Calculated properties

Sc2TiZnN (No. 123) by r2SCAN meta-GGA => elastic constant (C11) 269 GPa, elastic constant (C12) 43.5 GPa, elastic constant (C13) 64.2 GPa, elastic constant (C33) 292 GPa, elastic constant (C44) 100 GPa, elastic constant (C66) 87.7 GPa
La2CrO2Se2 (No. 2) by r2SCAN meta-GGA => elastic constant (C11) 139 GPa, elastic constant (C12) 39.9 GPa, elastic constant (C13) 52.1 GPa, elastic constant (C22) 169 GPa, elastic constant (C23) 54.1 GPa, elastic constant (C33) 107 GPa
Ca2CoWO6 (P21/c) by r2SCAN+U => elastic constant (C11) 245 GPa, elastic constant (C12) 109 GPa, elastic constant (C13) 107 GPa, elastic constant (C22) 252 GPa, elastic constant (C23) 114 GPa, elastic constant (C33) 243 GPa
K2Tl2PtO6 (No. 12) by r2SCAN meta-GGA => elastic constant (C46) 3.6 GPa
TaCuGaAl (No. 47) by r2SCAN meta-GGA => elastic constant (C11) 276 GPa, elastic constant (C12) 109 GPa, elastic constant (C13) 95.4 GPa, elastic constant (C22) 271 GPa, elastic constant (C23) 104 GPa, elastic constant (C33) 268 GPa
SrCaGe2 (Pmc21) by r2SCAN meta-GGA => elastic constant (C11) 103 GPa, elastic constant (C12) 22.8 GPa, elastic constant (C13) 26.4 GPa, elastic constant (C22) 78.6 GPa, elastic constant (C23) 27.3 GPa, elastic constant (C33) 85.9 GPa
Ba2In2O5 (C2/c) by r2SCAN meta-GGA => elastic constant (C44) 45.6 GPa, elastic constant (C55) 45.9 GPa, elastic constant (C66) 61.8 GPa, elastic constant (C15) -8.9 GPa, elastic constant (C25) -5.8 GPa, elastic constant (C35) -18.2 GPa
La2Co2Al (C2/c) by r2SCAN meta-GGA => elastic constant (C46) -3.4 GPa
Tutton salt Tl2Cu(SO4)2·6H2O by r2SCAN meta-GGA => elastic constant (C46) 0.0 GPa
SrZnGa (C2/m) by r2SCAN meta-GGA => elastic constant (C11) 74.9 GPa, elastic constant (C12) 27.7 GPa, elastic constant (C13) 16.9 GPa, elastic constant (C22) 101 GPa, elastic constant (C23) 27.1 GPa, elastic constant (C33) 78.7 GPa
SrCaZnSi3 (Fmmm) by r2SCAN meta-GGA => elastic constant (C11) 161 GPa, elastic constant (C12) 24.0 GPa, elastic constant (C13) 50.3 GPa, elastic constant (C22) 94.7 GPa, elastic constant (C23) 22.2 GPa, elastic constant (C33) 160 GPa
MnCO3 (manganese carbonate) (No. 13) by r2SCAN+U => elastic constant (C46) 17.3 GPa
PtAu2In2Bi2 (No. 12) by r2SCAN+rVV10 => elastic constant (C44) 12.3 GPa, elastic constant (C55) 23.1 GPa, elastic constant (C66) 37.6 GPa, elastic constant (C15) 4.4 GPa, elastic constant (C25) -0.9 GPa, elastic constant (C35) 15.5 GPa
Sr3Zn4Ga2 (No. 12) by r2SCAN meta-GGA => elastic constant (C11) 74.3 GPa, elastic constant (C12) 29.7 GPa, elastic constant (C13) 18.4 GPa, elastic constant (C22) 87.5 GPa, elastic constant (C23) 30.3 GPa, elastic constant (C33) 75.3 GPa
double perovskite Sr2ZnUO6 by r2SCAN meta-GGA => elastic constant (C11) 197 GPa, elastic constant (C12) 91.1 GPa, elastic constant (C13) 105 GPa, elastic constant (C22) 176 GPa, elastic constant (C23) 101 GPa, elastic constant (C33) 177 GPa
Ca3Pt7B2 (No. 166) by r2SCAN meta-GGA => elastic constant (C11) 270 GPa, elastic constant (C12) 101 GPa, elastic constant (C13) 92.3 GPa, elastic constant (C33) 284 GPa, elastic constant (C44) 48.8 GPa, elastic constant (C14) 8.4 GPa
BaIr4Si4 (No. 87) by r2SCAN meta-GGA => elastic constant (C16) -8.7 GPa
BaAsO3 (No. 1) by r2SCAN meta-GGA => elastic constant (C45) -6.1 GPa, elastic constant (C46) 2.4 GPa, elastic constant (C56) 1.4 GPa
Li7Nb8O24 (No. 1) by r2SCAN meta-GGA => elastic constant (C44) 63.8 GPa, elastic constant (C55) 68.9 GPa, elastic constant (C66) 72.2 GPa, elastic constant (C14) 4.6 GPa, elastic constant (C15) -3.6 GPa, elastic constant (C16) -7.5 GPa
C6H12N6O10Zn (No. 2) by r2SCAN+rVV10 => elastic constant (C45) -10.4 GPa, elastic constant (C46) 3.7 GPa, elastic constant (C56) -4.6 GPa
Ba2Y2Bi2S (No. 139) by r2SCAN+rVV10 => elastic constant (C11) 114 GPa, elastic constant (C12) 19.8 GPa, elastic constant (C13) 14.2 GPa, elastic constant (C33) 87.2 GPa, elastic constant (C44) 11.3 GPa, elastic constant (C66) 23.6 GPa
YPd7Ge2 (No. 139) by r2SCAN meta-GGA => elastic constant (C11) 203 GPa, elastic constant (C12) 134 GPa, elastic constant (C13) 109 GPa, elastic constant (C33) 217 GPa, elastic constant (C44) 39.8 GPa, elastic constant (C66) 73.9 GPa
Ca3Zn4Si2 (No. 12) by r2SCAN meta-GGA => elastic constant (C44) 52.0 GPa, elastic constant (C55) 30.6 GPa, elastic constant (C66) 50.8 GPa, elastic constant (C15) -24.6 GPa, elastic constant (C25) 2.8 GPa, elastic constant (C35) -19.2 GPa
GeV2S4 (C2/m) by r2SCAN meta-GGA => elastic constant (C46) 1.4 GPa